Computed values

vanadium in copper at 650 K | DFT-r2SCAN | Gibbs energy of GB segregation -0.328 eV | GB segregation energy at the energetically preferred site -0.405 eV | solute-induced volume change ΔV per solute atom 3.91 Å3
indium in copper at 900 K | DFT-r2SCAN | Gibbs energy of GB segregation -0.521 eV | GB segregation energy at the energetically preferred site -0.925 eV | solute-induced volume change ΔV per solute atom 9.81 Å3
osmium in nickel at 600 K | DFT-r2SCAN | Gibbs energy of GB segregation -0.147 eV | GB segregation energy at the energetically preferred site -0.289 eV | solute-induced volume change ΔV per solute atom 4.32 Å3
P in Cu at 550 K | DFT-r2SCAN | Gibbs energy of GB segregation -0.878 eV | GB segregation energy at the energetically preferred site -1.05 eV | solute-induced volume change ΔV per solute atom 1.30 Å3